Calculated properties

HSE06-D3(BJ)//r2SCAN+rVV10 run on OH/4H-SiC(0001) (1 OH per surface Si site), etch step (*C)3Si(OH) + HBr(g) → (*C)3SiBr + H2O(g) (HBr replacing OH), cell area 0.98 nm² (remark: r2SCAN+rVV10 missed its lab check on barriers; a higher saddle may lie on the way; on the hexagonally stacked one of this polytype's two terraces; the saddle covers only a later part of the step; the saddle may be that of another motion) finished: activation energy E_a with respect to the adsorbed reactant state = 2.54 eV, transition state energy E_TS referenced to the free reactants = 2.21 eV, maximum energy increase from any state to any later state along the reaction path, counting desorption = 2.54 eV
RPBE//r2SCAN+rVV10 run on Ge(001)-(2×1):Cl, reaction P(SiH3)3(g) + Cl* → P(SiH3)2* + SiH3Cl(g) (exchange with a surface group; the two bonds swap partners) at a surface Ge atom, 2.56 nm² supercell (remark: not checked against measurements) finished: energy barrier measured from the adsorbed state = 1.44 eV, relative energy of the transition state (zero = separated reactants) = 2.18 eV, E_a,rev (from adsorbed products) = 0.65 eV, energetic span δE, max(E_j − E_i) with state j after state i, desorption included = 2.18 eV
RPBE//r2SCAN+rVV10 run on F/NH-terminated β-Si3N4(0001) (6.0 F/nm², 6.0 NH/nm²), etch step (*N)2SiF2 + HF(g) → (*N)SiF3 + *NH (HF breaking the Si-N back bond; once the site has reacted with 1 HF; the site also has a dative bond to *NH2), cell area 1.50 nm² (remark: r2SCAN+rVV10 missed its lab check on barriers; a lower adsorbed state, with the proton already passed, may exist) finished: activation energy E_a with respect to the adsorbed reactant state = 1.30 eV
HSE06-D3(BJ)//r2SCAN+rVV10 run on pristine Si(001)(2×1), reaction SiH3Cl(g) → SiH2Cl* + H* (dissociative adsorption) at facing atoms of two dimer rows (bare Si and bare Si), cell area 2.36 nm² (remark: r2SCAN+rVV10 missed its lab check on barriers) finished: reaction barrier with respect to the adsorbed initial state = 0.05 eV, transition state energy E_TS referenced to the non-interacting reactants = -0.56 eV, largest energy rise from any state to any later state along the reaction coordinate = 0.05 eV